DFT results

Pb5Sn2Te7 (Immm) (Immm order with 43% unlike pairs) was studied in PBEsol, where its total energy with respect to the Immm configuration with 48% unlike-atom pairs equals 0.048 meV atom⁻¹.